Relaxed structures from a DFT study of Bi at the coincidence interface of Mo(110) with N-terminated TiN(111)

They can include metastable forms and reference structures, such as a clean host or a free molecule. Learned potentials proposed many of the starting structures, and made any amorphous part.

A periodic cell (BiMo82N52Ti39), relaxed in r2SCAN with the first 40 atoms held:
174
Lattice="7.2762 2.5725 0 -1.819 12.8626 0 -0.2757 -3.5504 21.373" pbc="T T T"
Ti 0.015 -1.74 17.378
Ti 2.944 -1.738 17.407
Ti 1.447 0.794 17.412
Ti 4.363 0.821 17.388
Ti 2.827 3.326 17.446
Ti 5.783 3.336 17.439
Ti 4.052 11.103 17.44
Ti -0.108 3.313 17.484
Ti 4.223 5.902 17.507
Ti -0.28 8.522 17.497
Ti 1.272 5.947 17.57
Ti 2.655 8.497 17.606
Ti 5.615 8.504 17.551
N -0.018 -0.075 18.58
N 2.939 -0.001 18.638
N 1.364 2.379 18.619
N 4.292 2.438 18.578
N 1.493 -2.5 18.743
N 5.896 0.07 18.739
N 2.763 4.922 18.721
N 5.657 4.893 18.734
N -0.099 4.889 18.769
N 4.308 7.502 18.804
N 2.532 10.395 18.79
N 5.403 10.395 18.83
N 1.118 7.726 18.938
Mo 1.327 3.854 20.045
Mo 0.167 -1.526 20.117
Mo 2.932 -1.48 20.129
Mo 4.039 3.883 20.07
Mo 5.771 6.43 20.092
Mo 2.882 6.502 20.074
Mo -0.609 1.146 20.228
Mo 2.06 1.147 20.243
Mo 4.737 1.131 20.185
Mo -0.511 8.806 20.2
Mo 3.935 11.397 20.162
Mo 0.17 6.25 20.304
Mo 4.79 8.903 20.287
Mo 2.164 9.014 20.381
Mo 1.469 3.442 1.002
Mo 4.185 3.444 1.03
Mo 6.91 3.439 1.05
Mo 6.005 6.038 0.959
Mo 0.538 6.059 0.996
Mo 3.255 6.053 0.967
Mo 2.377 8.616 1.01
Mo 5.085 8.636 1.012
Mo 2.345 0.888 1.074
Mo -0.375 8.593 1.098
Mo -1.286 11.181 1.105
Mo 1.453 11.166 1.125
Mo 4.182 11.155 1.101
Mo 3.275 13.77 1.141
Mo 2.354 4.756 3.24
Mo 4.2 7.317 3.249
Mo 0.509 2.185 3.263
Mo 3.239 2.179 3.269
Mo 5.983 2.179 3.288
Mo -0.351 4.743 3.256
Mo 5.068 4.753 3.253
Mo 1.475 7.312 3.272
Mo 0.548 9.873 3.305
Mo 3.284 9.878 3.297
Mo 6.018 9.875 3.278
Mo -0.383 12.455 3.294
Mo 2.352 12.452 3.307
Mo 5.08 12.459 3.333
Mo 2.317 0.847 5.444
Mo 4.198 3.499 5.439
Mo 1.458 3.48 5.488
Mo 6.9 3.464 5.477
Mo 0.536 6.035 5.483
Mo 3.275 6.047 5.494
Mo 5.995 6.043 5.486
Mo -0.367 8.589 5.512
Mo 2.369 8.591 5.499
Mo 5.096 8.603 5.492
Mo -1.272 11.146 5.496
Mo 1.444 11.14 5.504
Mo 4.193 11.145 5.499
Mo 3.26 13.727 5.506
Mo 1.396 -0.457 7.724
Mo 6.076 2.134 7.69
Mo 0.414 2.163 7.733
Mo -0.325 4.8 7.709
Mo 5.123 4.804 7.738
Mo 2.369 4.876 7.727
Mo 1.498 7.342 7.739
Mo 4.237 7.355 7.735
Mo 2.377 12.325 7.714
Bi 3.249 2.134 7.765
Mo -1.242 7.312 7.756
Mo 0.521 9.852 7.767
Mo 3.28 9.854 7.761
Mo 5.059 12.413 7.761
Mo 4.609 0.795 10.04
Mo -0.213 8.463 10.036
Mo 4.184 11.038 10.033
Mo -1.617 11.066 10.045
Mo 1.294 11.062 10.028
Mo 1.527 0.736 10.115
Mo -0.135 3.317 10.064
Mo 5.831 3.307 10.082
Mo 1.215 5.882 10.067
Mo 4.185 5.902 10.089
Mo 5.581 8.445 10.051
Mo 2.675 8.454 10.053
Mo 2.808 3.428 10.154
N 0.052 -0.042 11.309
N 3.046 -0.046 11.284
N 1.356 2.535 11.342
N 4.348 2.526 11.324
N 5.693 5.102 11.342
N -0.198 10.196 11.316
N 2.701 10.188 11.326
N 5.606 10.177 11.342
N 4.141 12.78 11.305
N -0.218 5.067 11.362
N 2.722 5.12 11.37
N 1.23 7.615 11.353
N 4.142 7.629 11.363
Ti 1.527 -0.929 12.528
Ti 2.891 1.669 12.54
Ti 5.856 1.668 12.541
Ti 2.624 11.926 12.54
Ti -0.073 1.688 12.576
Ti 1.315 4.227 12.6
Ti 4.261 4.243 12.576
Ti -0.201 6.776 12.617
Ti 2.724 6.785 12.635
Ti 5.65 6.797 12.611
Ti -1.711 9.341 12.563
Ti 1.224 9.344 12.596
Ti 4.145 9.349 12.607
N 0.061 -1.792 13.736
N 1.454 0.785 13.727
N 4.398 0.787 13.725
N 5.773 3.364 13.744
N -0.123 3.372 13.796
N 2.826 3.364 13.765
N 1.268 5.934 13.822
N 4.209 5.936 13.814
N -0.238 8.489 13.798
N 2.688 8.489 13.817
N 5.614 8.502 13.823
N 1.177 11.064 13.76
N 4.109 11.061 13.777
Ti 0.008 -0.076 14.982
Ti 2.948 -0.085 14.986
Ti 5.876 -0.092 15.005
Ti 1.381 2.484 14.992
Ti 4.333 2.499 14.986
Ti 2.761 5.057 15.038
Ti 5.708 5.057 15.014
Ti -0.289 10.204 15.018
Ti 2.651 10.199 15.047
Ti -0.175 5.058 15.079
Ti 1.237 7.633 15.106
Ti 4.164 7.638 15.1
Ti 5.59 10.204 15.077
N 1.483 -0.924 16.187
N 4.418 -0.924 16.218
N -0.067 1.634 16.213
N 2.881 1.64 16.184
N 5.821 1.647 16.177
N 4.267 4.204 16.242
N 1.318 4.208 16.287
N -0.21 6.774 16.342
N 2.721 6.776 16.345
N 5.659 6.772 16.309
N 4.122 9.346 16.338
N -1.74 9.359 16.25
N 1.202 9.352 16.302

A periodic cell (BiMo82N52Ti39), relaxed in r2SCAN with the first 40 atoms held:
174
Lattice="7.2762 2.5725 0 -1.819 12.8626 0 -0.2757 -3.5504 21.373" pbc="T T T"
Ti 0.015 -1.74 17.378
Ti 2.944 -1.738 17.407
Ti 1.447 0.794 17.412
Ti 4.363 0.821 17.388
Ti 2.827 3.326 17.446
Ti 5.783 3.336 17.439
Ti 4.052 11.103 17.44
Ti -0.108 3.313 17.484
Ti 4.223 5.902 17.507
Ti -0.28 8.522 17.497
Ti 1.272 5.947 17.57
Ti 2.655 8.497 17.606
Ti 5.615 8.504 17.551
N -0.018 -0.075 18.58
N 2.939 -0.001 18.638
N 1.364 2.379 18.619
N 4.292 2.438 18.578
N 1.493 -2.5 18.743
N 5.896 0.07 18.739
N 2.763 4.922 18.721
N 5.657 4.893 18.734
N -0.099 4.889 18.769
N 4.308 7.502 18.804
N 2.532 10.395 18.79
N 5.403 10.395 18.83
N 1.118 7.726 18.938
Mo 1.327 3.854 20.045
Mo 0.167 -1.526 20.117
Mo 2.932 -1.48 20.129
Mo 4.039 3.883 20.07
Mo 5.771 6.43 20.092
Mo 2.882 6.502 20.074
Mo -0.609 1.146 20.228
Mo 2.06 1.147 20.243
Mo 4.737 1.131 20.185
Mo -0.511 8.806 20.2
Mo 3.935 11.397 20.162
Mo 0.17 6.25 20.304
Mo 4.79 8.903 20.287
Mo 2.164 9.014 20.381
Mo 1.462 3.439 1.002
Mo 4.177 3.444 1.038
Mo 6.9 3.443 1.043
Mo 5.993 6.037 0.964
Mo 0.526 6.057 1.003
Mo 3.251 6.061 0.958
Mo 2.368 8.62 1.015
Mo 5.078 8.641 1.006
Mo 2.338 0.887 1.073
Mo -0.379 8.592 1.094
Mo -1.293 11.188 1.115
Mo 1.442 11.163 1.119
Mo 4.172 11.163 1.107
Mo 3.261 13.77 1.136
Mo -0.378 4.752 3.237
Mo 2.338 4.754 3.241
Mo 0.498 2.18 3.253
Mo 3.228 2.179 3.28
Mo 5.962 2.175 3.291
Mo 5.049 4.756 3.253
Mo 1.461 7.312 3.268
Mo 4.188 7.312 3.259
Mo 0.531 9.878 3.31
Mo 3.268 9.879 3.291
Mo 5.998 9.879 3.284
Mo -0.398 12.456 3.294
Mo 2.324 12.466 3.323
Mo 5.07 12.451 3.32
Mo 6.848 3.426 5.436
Mo 1.447 3.496 5.442
Mo 2.327 0.873 5.505
Mo 4.15 3.47 5.471
Mo 0.524 6.042 5.487
Mo 3.242 6.038 5.489
Mo 5.981 6.047 5.487
Mo -0.388 8.589 5.509
Mo 2.342 8.599 5.498
Mo 5.059 8.606 5.484
Mo -1.31 11.144 5.5
Mo 1.436 11.145 5.5
Mo 4.15 11.16 5.512
Mo 3.248 13.723 5.499
Mo 1.429 -0.538 7.697
Mo 5.918 2.12 7.71
Mo 3.347 2.158 7.706
Mo 2.372 4.806 7.732
Mo 4.951 4.771 7.744
Mo -0.399 4.865 7.714
Mo -1.277 7.324 7.749
Mo 1.468 7.339 7.743
Mo 4.185 7.362 7.717
Bi 0.512 2.146 7.765
Mo 0.496 9.845 7.765
Mo 3.253 9.869 7.765
Mo 2.287 12.409 7.751
Mo 5.018 12.416 7.762
Mo 2.682 8.444 10.047
Mo -0.213 8.453 10.046
Mo 4.184 11.042 10.032
Mo -1.602 11.066 10.029
Mo 1.301 11.053 10.03
Mo 1.644 0.776 10.064
Mo 4.541 0.768 10.064
Mo 2.882 3.309 10.103
Mo 5.854 3.296 10.11
Mo -0.154 3.401 10.132
Mo 1.257 5.888 10.082
Mo 4.196 5.883 10.073
Mo 5.579 8.442 10.057
N 3.031 -0.074 11.312
N 0.093 -0.039 11.292
N 1.39 2.53 11.332
N 4.38 2.534 11.316
N 5.688 5.093 11.349
N -0.198 10.196 11.315
N 2.707 10.178 11.331
N 5.608 10.174 11.344
N 4.168 12.782 11.302
N -0.204 5.092 11.37
N 2.75 5.093 11.36
N 1.233 7.614 11.36
N 4.145 7.623 11.363
Ti 1.519 -0.922 12.527
Ti 5.862 1.652 12.532
Ti 2.649 11.918 12.54
Ti -0.048 1.673 12.558
Ti 2.911 1.682 12.553
Ti 1.328 4.233 12.6
Ti 4.264 4.252 12.59
Ti -0.199 6.772 12.634
Ti 2.726 6.789 12.62
Ti 5.661 6.784 12.612
Ti -1.699 9.339 12.57
Ti 1.225 9.343 12.594
Ti 4.154 9.343 12.609
N 0.071 -1.795 13.739
N 1.464 0.786 13.728
N 4.404 0.784 13.726
N 5.789 3.36 13.74
N -0.113 3.365 13.79
N 2.833 3.365 13.768
N 1.278 5.931 13.822
N 4.216 5.94 13.814
N -0.231 8.484 13.801
N 2.692 8.49 13.819
N 5.618 8.495 13.825
N 1.185 11.063 13.756
N 4.114 11.057 13.78
Ti 0.012 -0.078 14.983
Ti 2.953 -0.088 14.988
Ti 5.879 -0.088 14.998
Ti 1.385 2.483 14.988
Ti 4.345 2.497 14.988
Ti 2.769 5.053 15.04
Ti 5.719 5.055 15.013
Ti -0.282 10.199 15.023
Ti -0.17 5.054 15.075
Ti 1.242 7.63 15.104
Ti 4.17 7.636 15.101
Ti 2.657 10.195 15.055
Ti 5.591 10.205 15.077
N 1.487 -0.924 16.188
N 4.422 -0.925 16.217
N -0.062 1.632 16.211
N 2.884 1.64 16.184
N 5.825 1.646 16.178
N 4.271 4.205 16.242
N 1.32 4.206 16.286
N -0.209 6.772 16.342
N 2.723 6.773 16.344
N 5.663 6.771 16.31
N 4.125 9.344 16.339
N -1.74 9.359 16.252
N 1.204 9.35 16.304

A periodic cell (BiMo82N52Ti39), relaxed in r2SCAN with the first 40 atoms held:
174
Lattice="7.2762 2.5725 0 -1.819 12.8626 0 -0.2757 -3.5504 21.373" pbc="T T T"
Ti 0.015 -1.74 17.378
Ti 2.944 -1.738 17.407
Ti 1.447 0.794 17.412
Ti 4.363 0.821 17.388
Ti 2.827 3.326 17.446
Ti 5.783 3.336 17.439
Ti 4.052 11.103 17.44
Ti -0.108 3.313 17.484
Ti 4.223 5.902 17.507
Ti -0.28 8.522 17.497
Ti 1.272 5.947 17.57
Ti 2.655 8.497 17.606
Ti 5.615 8.504 17.551
N -0.018 -0.075 18.58
N 2.939 -0.001 18.638
N 1.364 2.379 18.619
N 4.292 2.438 18.578
N 1.493 -2.5 18.743
N 5.896 0.07 18.739
N 2.763 4.922 18.721
N 5.657 4.893 18.734
N -0.099 4.889 18.769
N 4.308 7.502 18.804
N 2.532 10.395 18.79
N 5.403 10.395 18.83
N 1.118 7.726 18.938
Mo 1.327 3.854 20.045
Mo 0.167 -1.526 20.117
Mo 2.932 -1.48 20.129
Mo 4.039 3.883 20.07
Mo 5.771 6.43 20.092
Mo 2.882 6.502 20.074
Mo -0.609 1.146 20.228
Mo 2.06 1.147 20.243
Mo 4.737 1.131 20.185
Mo -0.511 8.806 20.2
Mo 3.935 11.397 20.162
Mo 0.17 6.25 20.304
Mo 4.79 8.903 20.287
Mo 2.164 9.014 20.381
Mo 1.479 3.443 0.999
Mo 4.19 3.445 1.031
Mo 6.915 3.442 1.044
Mo 6.008 6.032 0.967
Mo 0.541 6.054 1.001
Mo 3.265 6.056 0.961
Mo 2.38 8.617 1.014
Mo 5.092 8.634 1.006
Mo 2.353 0.885 1.08
Mo -0.366 8.587 1.093
Mo -1.276 11.182 1.111
Mo 1.456 11.159 1.114
Mo 4.191 11.159 1.105
Mo 3.28 13.773 1.141
Mo -0.344 4.747 3.245
Mo 0.524 2.182 3.263
Mo 3.247 2.185 3.281
Mo 5.989 2.18 3.28
Mo 2.378 4.745 3.256
Mo 5.078 4.756 3.254
Mo 1.491 7.31 3.263
Mo 4.212 7.316 3.252
Mo 0.553 9.882 3.316
Mo 3.297 9.875 3.292
Mo 6.032 9.875 3.283
Mo 5.103 12.447 3.314
Mo -0.366 12.46 3.293
Mo 2.364 12.453 3.304
Mo 6.942 3.492 5.448
Mo 2.363 0.883 5.483
Mo 1.461 3.477 5.479
Mo 4.201 3.48 5.489
Mo 0.567 6.032 5.489
Mo 3.283 6.04 5.488
Mo 6.02 6.048 5.492
Mo -0.331 8.575 5.496
Mo 2.385 8.589 5.497
Mo 5.117 8.598 5.492
Mo -1.267 11.147 5.501
Mo 1.476 11.143 5.499
Mo 4.198 11.14 5.502
Mo 3.242 13.702 5.452
Mo 1.53 -0.462 7.696
Mo 3.138 2.134 7.708
Mo 0.578 2.216 7.738
Mo -0.278 4.797 7.725
Mo 2.43 4.8 7.716
Mo 5.115 4.881 7.745
Mo 1.524 7.331 7.739
Mo 4.26 7.358 7.724
Mo 5.144 12.331 7.729
Mo 2.332 12.404 7.736
Bi 5.979 2.129 7.777
Mo -1.221 7.295 7.752
Mo 0.561 9.845 7.763
Mo 3.297 9.864 7.765
Mo -0.213 8.457 10.037
Mo 2.669 8.454 10.037
Mo -1.575 11.067 10.029
Mo 1.291 11.063 10.039
Mo 4.182 11.051 10.031
Mo 1.52 0.743 10.07
Mo 4.454 0.752 10.102
Mo -0.155 3.341 10.089
Mo 2.837 3.31 10.063
Mo 1.223 5.883 10.058
Mo 4.14 5.896 10.074
Mo 5.57 8.456 10.056
Mo 5.799 3.446 10.193
N 0.044 -0.067 11.318
N 2.996 -0.06 11.313
N 1.369 2.543 11.324
N 4.319 2.535 11.336
N -0.223 10.199 11.309
N 2.702 10.182 11.325
N 5.601 10.185 11.338
N 4.146 12.799 11.29
N -0.219 5.077 11.361
N 2.711 5.083 11.356
N 5.654 5.151 11.365
N 1.227 7.612 11.35
N 4.134 7.632 11.356
Ti 1.514 -0.913 12.544
Ti -0.077 1.673 12.538
Ti 5.837 1.654 12.533
Ti 2.64 11.918 12.537
Ti 2.872 1.687 12.557
Ti 1.305 4.243 12.597
Ti 4.249 4.239 12.587
Ti -0.21 6.781 12.619
Ti 2.719 6.788 12.618
Ti 5.646 6.791 12.626
Ti -1.727 9.343 12.569
Ti 1.211 9.345 12.586
Ti 4.142 9.348 12.61
N 0.057 -1.791 13.737
N 1.44 0.792 13.731
N 4.389 0.785 13.726
N 5.77 3.364 13.741
N -0.128 3.367 13.794
N 2.816 3.369 13.772
N 1.264 5.939 13.82
N 4.199 5.938 13.814
N -0.242 8.491 13.798
N 2.68 8.493 13.813
N 5.61 8.499 13.82
N 1.17 11.066 13.756
N 4.101 11.059 13.782
Ti -0.003 -0.072 14.981
Ti 2.947 -0.087 14.989
Ti 5.872 -0.089 15.001
Ti 1.372 2.484 14.994
Ti 4.329 2.5 14.992
Ti 2.753 5.06 15.042
Ti 5.702 5.059 15.01
Ti -0.29 10.199 15.027
Ti 2.645 10.2 15.047
Ti -0.179 5.066 15.082
Ti 1.235 7.631 15.101
Ti 4.159 7.639 15.1
Ti 5.584 10.206 15.069
N 1.48 -0.924 16.186
N 4.417 -0.925 16.218
N -0.071 1.633 16.213
N 2.875 1.64 16.184
N 5.818 1.646 16.178
N 4.265 4.207 16.243
N 1.314 4.206 16.285
N -0.214 6.777 16.342
N 2.719 6.776 16.344
N 5.657 6.774 16.31
N 4.121 9.347 16.338
N -1.744 9.359 16.252
N 1.201 9.351 16.301

A periodic cell (BiMo82N52Ti39), relaxed in r2SCAN with the first 40 atoms held:
174
Lattice="7.2762 2.5725 0 -1.819 12.8626 0 -0.2757 -3.5504 21.373" pbc="T T T"
Ti 0.015 -1.74 17.378
Ti 2.944 -1.738 17.407
Ti 1.447 0.794 17.412
Ti 4.363 0.821 17.388
Ti 2.827 3.326 17.446
Ti 5.783 3.336 17.439
Ti 4.052 11.103 17.44
Ti -0.108 3.313 17.484
Ti 4.223 5.902 17.507
Ti -0.28 8.522 17.497
Ti 1.272 5.947 17.57
Ti 2.655 8.497 17.606
Ti 5.615 8.504 17.551
N -0.018 -0.075 18.58
N 2.939 -0.001 18.638
N 1.364 2.379 18.619
N 4.292 2.438 18.578
N 1.493 -2.5 18.743
N 5.896 0.07 18.739
N 2.763 4.922 18.721
N 5.657 4.893 18.734
N -0.099 4.889 18.769
N 4.308 7.502 18.804
N 2.532 10.395 18.79
N 5.403 10.395 18.83
N 1.118 7.726 18.938
Mo 1.327 3.854 20.045
Mo 0.167 -1.526 20.117
Mo 2.932 -1.48 20.129
Mo 4.039 3.883 20.07
Mo 5.771 6.43 20.092
Mo 2.882 6.502 20.074
Mo -0.609 1.146 20.228
Mo 2.06 1.147 20.243
Mo 4.737 1.131 20.185
Mo -0.511 8.806 20.2
Mo 3.935 11.397 20.162
Mo 0.17 6.25 20.304
Mo 4.79 8.903 20.287
Mo 2.164 9.014 20.381
Mo 1.465 3.441 1.009
Mo 4.179 3.446 1.032
Mo 6.904 3.442 1.042
Mo 5.997 6.037 0.964
Mo 0.534 6.065 0.991
Mo 3.249 6.059 0.965
Mo 2.371 8.624 1.011
Mo 5.077 8.638 1.014
Mo 2.337 0.887 1.069
Mo -0.379 8.594 1.097
Mo -1.29 11.186 1.111
Mo 1.443 11.171 1.125
Mo 4.177 11.161 1.101
Mo 3.264 13.777 1.142
Mo -0.371 4.754 3.242
Mo 2.341 4.757 3.239
Mo 5.062 4.755 3.244
Mo 4.184 7.325 3.24
Mo 0.508 2.18 3.263
Mo 3.23 2.181 3.283
Mo 5.973 2.18 3.29
Mo 1.467 7.31 3.278
Mo 0.535 9.879 3.305
Mo 3.268 9.884 3.295
Mo 6.003 9.881 3.28
Mo -0.405 12.471 3.309
Mo 2.335 12.461 3.311
Mo 5.074 12.457 3.322
Mo 4.137 3.444 5.431
Mo 6.01 6.073 5.442
Mo 2.345 0.876 5.495
Mo 1.435 3.469 5.48
Mo 6.886 3.459 5.501
Mo 0.516 6.04 5.485
Mo 3.255 6.045 5.486
Mo -0.388 8.6 5.51
Mo 2.333 8.607 5.492
Mo 5.073 8.615 5.487
Mo -1.288 11.15 5.494
Mo 1.422 11.161 5.506
Mo 4.158 11.162 5.508
Mo 3.246 13.724 5.498
Mo 1.392 -0.449 7.721
Mo 5.995 2.044 7.682
Mo 3.243 2.14 7.708
Mo -0.34 4.806 7.724
Mo 2.276 4.816 7.725
Mo 1.449 7.349 7.73
Mo 4.139 7.427 7.718
Mo 2.285 12.412 7.746
Mo 0.7 2.208 7.75
Bi 5.124 4.754 7.774
Mo -1.272 7.314 7.757
Mo 0.496 9.86 7.768
Mo 3.249 9.882 7.756
Mo 5.022 12.414 7.759
Mo 2.678 8.446 10.048
Mo -0.208 8.457 10.042
Mo 4.179 11.034 10.037
Mo -1.597 11.071 10.029
Mo 1.301 11.057 10.024
Mo 1.555 0.744 10.078
Mo 4.563 0.774 10.055
Mo -0.087 3.334 10.133
Mo 2.844 3.3 10.081
Mo 5.869 3.293 10.093
Mo 1.242 5.88 10.069
Mo 4.165 5.929 10.116
Mo 5.598 8.447 10.068
N 0.058 -0.058 11.316
N 3.037 -0.059 11.291
N 1.401 2.52 11.339
N 4.355 2.537 11.318
N 5.702 5.089 11.349
N -0.194 10.194 11.318
N 2.706 10.176 11.33
N 5.606 10.178 11.347
N 4.167 12.78 11.3
N -0.202 5.085 11.37
N 2.735 5.072 11.352
N 1.233 7.609 11.357
N 4.147 7.632 11.363
Ti 1.528 -0.929 12.533
Ti 5.852 1.655 12.522
Ti 2.644 11.92 12.535
Ti -0.053 1.681 12.579
Ti 2.898 1.674 12.553
Ti 1.314 4.237 12.597
Ti 4.277 4.246 12.584
Ti -0.202 6.774 12.623
Ti 2.729 6.78 12.615
Ti 5.661 6.786 12.621
Ti -1.707 9.341 12.565
Ti 1.228 9.339 12.595
Ti 4.149 9.337 12.617
N 0.067 -1.797 13.738
N 1.459 0.782 13.729
N 4.403 0.781 13.725
N 5.782 3.357 13.744
N -0.113 3.366 13.794
N 2.834 3.364 13.767
N 1.278 5.934 13.822
N 4.213 5.935 13.811
N -0.233 8.485 13.801
N 2.69 8.485 13.82
N 5.619 8.494 13.825
N 1.183 11.062 13.757
N 4.114 11.054 13.778
Ti 0.009 -0.079 14.98
Ti 2.95 -0.086 14.986
Ti 5.878 -0.094 15.001
Ti 1.387 2.48 14.992
Ti 4.342 2.491 14.991
Ti 2.77 5.053 15.041
Ti 5.715 5.054 15.01
Ti -0.281 10.195 15.026
Ti -0.169 5.053 15.076
Ti 1.242 7.632 15.106
Ti 4.168 7.632 15.096
Ti 2.653 10.199 15.052
Ti 5.593 10.202 15.077
N 1.485 -0.927 16.186
N 4.42 -0.925 16.218
N -0.064 1.631 16.212
N 2.883 1.639 16.185
N 5.826 1.645 16.179
N 4.271 4.203 16.241
N 1.32 4.207 16.285
N -0.208 6.771 16.342
N 2.723 6.773 16.344
N 5.662 6.77 16.31
N 1.205 9.35 16.304
N 4.124 9.344 16.338
N -1.74 9.359 16.251

A periodic cell (BiMo82N52Ti39), relaxed in r2SCAN with the first 40 atoms held:
174
Lattice="7.2762 2.5725 0 -1.819 12.8626 0 -0.2757 -3.5504 21.373" pbc="T T T"
Ti 0.015 -1.74 17.378
Ti 2.944 -1.738 17.407
Ti 1.447 0.794 17.412
Ti 4.363 0.821 17.388
Ti 2.827 3.326 17.446
Ti 5.783 3.336 17.439
Ti 4.052 11.103 17.44
Ti -0.108 3.313 17.484
Ti 4.223 5.902 17.507
Ti -0.28 8.522 17.497
Ti 1.272 5.947 17.57
Ti 2.655 8.497 17.606
Ti 5.615 8.504 17.551
N -0.018 -0.075 18.58
N 2.939 -0.001 18.638
N 1.364 2.379 18.619
N 4.292 2.438 18.578
N 1.493 -2.5 18.743
N 5.896 0.07 18.739
N 2.763 4.922 18.721
N 5.657 4.893 18.734
N -0.099 4.889 18.769
N 4.308 7.502 18.804
N 2.532 10.395 18.79
N 5.403 10.395 18.83
N 1.118 7.726 18.938
Mo 1.327 3.854 20.045
Mo 0.167 -1.526 20.117
Mo 2.932 -1.48 20.129
Mo 4.039 3.883 20.07
Mo 5.771 6.43 20.092
Mo 2.882 6.502 20.074
Mo -0.609 1.146 20.228
Mo 2.06 1.147 20.243
Mo 4.737 1.131 20.185
Mo -0.511 8.806 20.2
Mo 3.935 11.397 20.162
Mo 0.17 6.25 20.304
Mo 4.79 8.903 20.287
Mo 2.164 9.014 20.381
Mo 1.464 3.444 1.004
Mo 4.179 3.447 1.03
Mo 6.899 3.445 1.036
Mo 5.995 6.04 0.971
Mo 0.526 6.063 1
Mo 3.249 6.06 0.964
Mo 2.366 8.622 1.017
Mo 5.078 8.648 1
Mo 2.335 0.895 1.074
Mo -0.381 8.6 1.095
Mo -1.294 11.193 1.115
Mo 1.442 11.171 1.119
Mo 4.175 11.165 1.105
Mo 3.263 13.777 1.14
Mo -0.378 4.756 3.238
Mo 2.348 4.76 3.231
Mo 4.183 7.329 3.247
Mo 0.503 2.188 3.266
Mo 3.232 2.186 3.282
Mo 5.955 2.196 3.302
Mo 5.063 4.754 3.252
Mo 1.456 7.325 3.26
Mo 0.528 9.886 3.308
Mo 3.265 9.889 3.293
Mo 6.002 9.88 3.292
Mo -0.402 12.469 3.296
Mo 2.332 12.467 3.312
Mo 5.069 12.462 3.318
Mo 1.412 3.451 5.44
Mo 3.284 6.078 5.439
Mo 2.331 0.877 5.493
Mo 4.154 3.474 5.492
Mo 6.889 3.46 5.483
Mo 0.519 6.045 5.481
Mo 5.988 6.043 5.486
Mo -0.408 8.614 5.502
Mo 2.336 8.616 5.492
Mo 5.058 8.617 5.487
Mo -1.314 11.166 5.5
Mo 1.414 11.167 5.506
Mo 4.144 11.173 5.51
Mo 3.251 13.731 5.495
Mo 1.361 -0.443 7.727
Mo 3.276 2.06 7.69
Mo 5.947 2.143 7.699
Mo 0.548 2.175 7.734
Mo -0.437 4.83 7.709
Mo 5.268 4.801 7.743
Mo -1.31 7.334 7.744
Mo 1.383 7.427 7.722
Mo 4.196 7.366 7.728
Mo 2.269 12.417 7.745
Bi 2.415 4.789 7.782
Mo 0.48 9.877 7.761
Mo 3.244 9.872 7.764
Mo 5.004 12.431 7.763
Mo 4.574 0.785 10.048
Mo -0.211 8.453 10.042
Mo 4.184 11.039 10.034
Mo -1.592 11.066 10.022
Mo 1.292 11.051 10.03
Mo 1.598 0.743 10.08
Mo -0.122 3.315 10.076
Mo 2.86 3.272 10.097
Mo 5.841 3.302 10.079
Mo 1.241 5.901 10.104
Mo 4.244 5.907 10.139
Mo 2.689 8.439 10.058
Mo 5.593 8.447 10.055
N 3.057 -0.067 11.298
N 0.07 -0.045 11.292
N 1.379 2.528 11.336
N 4.359 2.527 11.322
N -0.195 10.188 11.319
N 2.706 10.177 11.33
N 5.608 10.173 11.346
N 4.173 12.78 11.3
N -0.2 5.062 11.354
N 2.758 5.075 11.367
N 5.722 5.076 11.354
N 1.236 7.611 11.356
N 4.153 7.638 11.369
Ti 1.528 -0.929 12.519
Ti 5.864 1.65 12.535
Ti 2.904 1.667 12.54
Ti 2.646 11.919 12.536
Ti -0.054 1.676 12.574
Ti 1.334 4.234 12.601
Ti 4.272 4.244 12.598
Ti -0.194 6.768 12.614
Ti 2.735 6.777 12.629
Ti 5.657 6.788 12.61
Ti -1.699 9.337 12.57
Ti 1.228 9.332 12.601
Ti 4.154 9.34 12.614
N 0.072 -1.797 13.737
N 1.462 0.778 13.727
N 4.405 0.778 13.727
N 5.787 3.355 13.742
N -0.11 3.366 13.793
N 2.833 3.356 13.769
N 1.278 5.931 13.821
N 4.221 5.935 13.813
N -0.231 8.481 13.802
N 2.694 8.485 13.82
N 5.625 8.495 13.824
N 1.186 11.057 13.755
N 4.114 11.055 13.779
Ti 0.011 -0.08 14.982
Ti 2.952 -0.09 14.985
Ti 5.882 -0.096 15.001
Ti 1.389 2.476 14.994
Ti 4.343 2.492 14.986
Ti 2.771 5.052 15.037
Ti 5.72 5.052 15.013
Ti -0.282 10.199 15.024
Ti -0.166 5.052 15.077
Ti 1.243 7.628 15.104
Ti 4.171 7.631 15.096
Ti 2.66 10.194 15.055
Ti 5.593 10.205 15.076
N 1.487 -0.926 16.187
N 4.421 -0.925 16.217
N -0.062 1.63 16.212
N 2.886 1.637 16.185
N 5.825 1.643 16.178
N 4.271 4.201 16.242
N 1.322 4.205 16.285
N -0.208 6.771 16.341
N 2.724 6.772 16.345
N 5.663 6.77 16.309
N 1.204 9.35 16.302
N 4.127 9.342 16.338
N -1.738 9.358 16.252
